DFT results

HSE06 hybrid DFT gives hexagonal Cs3Cr2I9 [P63/mmc] a largest absolute integrated magnetization in any Cr atomic sphere of 3.18 μB. HSE06 hybrid DFT gives monoclinic AgHg2PdF8 [P2/m] a largest absolute integrated magnetization in any Pd atomic sphere of 0.64 μB. HSE06 hybrid DFT predicts that orthorhombic MgCoO3 [Pnma] has a largest absolute integrated magnetization in any Co atomic sphere of 0.97 μB. HSE06 hybrid DFT gives monoclinic Na3Ni2ScO6 [C2/m] a largest absolute integrated magnetization in any Ni atomic sphere of 0.93 μB and a largest absolute integrated magnetization in any O atomic sphere of 0.12 μB. HSE06 hybrid DFT gives tetragonal Sr2MnSnO6 [P4/mmm] a largest absolute integrated magnetization in any Mn atomic sphere of 2.59 μB. HSE06 hybrid DFT gives triclinic Li5Mn3Fe2O10 [P-1] a largest absolute integrated magnetization in any Fe atomic sphere of 3.93 μB, a largest absolute integrated magnetization in any Mn atomic sphere of 3.40 μB and a largest absolute integrated magnetization in any O atomic sphere of 0.10 μB. HSE06 hybrid DFT predicts that cubic K2USbO6 [Fm-3m] has a largest absolute integrated magnetization in any U atomic sphere of 0.88 μB. HSE06 hybrid DFT gives Ag2V3SbS6 [Amm2] a largest absolute integrated magnetization in any V atomic sphere of 1.14 μB.